First-principles data

* BiCuSCl₂ (space group Cmcm, no. 63), Se substituting for S (SeS), 1 in every 6 substituted: PBE+D3(BJ) substitution energy 0.33 eV